DFT results

Cr₆FeCoB₄ [Amm2] | r2SCAN (remark: doubtful: it includes the strain energy of another functional's geometry) | formation energy referenced to the Fmm2 phases of Cr₃FeB₂ and Cr₃CoB₂: 33.42 meV per atom